First-principles data

- AlBNP (P-6m2), -2.4% biaxial (0001) strain at constant perpendicular cell length: PBE+D3(BJ) (remark: without LO-TO splitting) highest Γ-point phonon frequency 1115 cm⁻¹
- CSiO4 (Cmmm): PBE (remark: without LO-TO splitting) highest Γ-point phonon frequency 991 cm⁻¹